DFT results

Hf5Fe4Pd (space group P4/mmm), (101) slab, 12.1 Å film by r²SCAN => work function Φ 3.94 eV
W2Pt3Pd (space group Pmm2), (110) slab, 4.5 Å film by mBEEF => work function Φ 5.25 eV
Ni7Zn3 (space group C2/m), (010) slab, 5.4 Å film by GGA-PBEsol => work function Φ 4.94 eV
Zr2Ga (space group P63/mmc), (10-10) surface, 12.5 Å film by r²SCAN+rVV10 => work function Φ 3.79 eV
Hf2PtGa2 (space group C2/m), (001) slab, 8.6 Å film by GGA-PBEsol => work function Φ 4.04 eV
hafnium digermanide (space group P6222), (0001) slab, 16.3 Å film by HSEsol => work function Φ 3.87 eV
MgPd5Ag4 (space group P4/mmm), (110) slab, 6.7 Å film by vdW-DF-C09 (remark: doubtful: the cells may differ in a second way, such as a distortion that only some of them made, so their differences needn't come from the stated change) => work function Φ 4.77 eV
CaMg3 (space group P63/mmc), (10-11) slab, 11.8 Å film by r²SCAN+D4 => work function Φ 3.53 eV
Hf2SiAsTe2 (space group P-4m2), sheet, 1 layer by r²SCAN => work function Φ 4.50 eV
YMn2GeSi, (100) film, about 8 Å thick, with Fe for the outermost Mn by HSE (remark: doubtful) => work function Φ 3.97 eV
Mg8Pd2Sn3 (space group Cmmm), (100) slab, 8.7 Å film by r²SCAN => work function Φ 3.98 eV
Ti6PtGe2 (space group P-62m), (10-10) slab, 12.4 Å film by r²SCAN+SOC => work function Φ 4.08 eV